First-principles data

crystal, space group, theory, occupied Br 4p band centre relative to the VBM [eV]
BrI2Li2Tl, #115, r2SCAN+rVV10, -2.32